Computed values

According to r2SCAN+rVV10, a gain peak (mostly the Si-H stretch of SiH bonded to three Si; the lower in wavenumber of 2 such) in the infrared difference spectrum (after less before, reacting groups only, field normal to the surface, 20 cm-1 line width) of the step N-H* + MoO2Cl2 → N-MoO2Cl* + HCl on Si(100)-(2×1), with one NH2 and one H on each dimer, and every NH2 on the same side of the row (1.2 nm² cell) (remark: not checked against measurements; this method's intensities are noisy on Si and Ge, and weak ones by twofold or more; the product may have lower forms) has an IR intensity gained per cell (single-line equivalent at equal height) of 12 km/mol.